## orthorhombic NbNi2Pd3 [Cmmm]
r²SCAN results
absolute value of eQV_zz/h at the nickel nucleus: 13.0 MHz
highest pure quadrupole resonance frequency of nickel: 6.50 MHz

## hexagonal Zr2Co3Ge [P63/mmc]
r²SCAN results
average Bader charge of Zr: 1.43 e
average Bader charge of Co: -0.73 e
average Bader charge of Ge: -0.66 e

## orthorhombic V2Rh3 [Immm]
r²SCAN results
unscreened plasma energy of the conduction electrons: 5.40 eV
minimum unscreened plasma energy over polarizations: 3.74 eV
ħω of the lowest plasmon: 9.85 eV
solar absorptance α_s (opaque): 33 %
T_lum (film thickness 10 nm): 6 %
bandwidth of hyperbolic dispersion: 0.00 eV

## rhombohedral IrO3 [R-3c]
r²SCAN results
remark: metallic, and in good metals electrons carry most of the heat
ratio of bulk to shear moduli (K/G): 1.28
longitudinal sound velocity: 5.35 km s⁻¹
shear sound velocity: 3.31 km s⁻¹
Debye-averaged speed of sound: 3.65 km s⁻¹
Debye characteristic temperature: 494 K
minimum lattice thermal conductivity κ_min: 1.4 W/(m K)

## monoclinic CuV2O6 [C2/c]
r²SCAN+U results
calculated bandgap: 2.26 eV

## CuFeO(PO4) [Pnma]
r²SCAN+U results
linear pressure coefficient of E_g: 0.2 meV/GPa
calculated band-gap deformation potential dE_g/d ln V: -0.03 eV
calculated logarithmic volume derivative of the minimum direct bandgap: 0.03 eV
d ln M/d ln V: 0.01
bulk modulus: 146 GPa

## C10H12N2O3S [P-1]
HSE06 results
calculated bandgap: 3.18 eV

## monoclinic CsCaMnCl6 [C2]
r²SCAN+U+rVV10 results
Cs 5p electron count per atom (filled states): 6.0
Cs 5p-band center vs. VBM (occupied states): -6.41 eV
Mn 3d electron count per atom (filled states): 5.0
Mn 3d-band center vs. VBM (occupied states): -3.71 eV
Cl 3p electron count per atom (filled states): 5.6
Cl 3p-band center vs. VBM (occupied states): -1.78 eV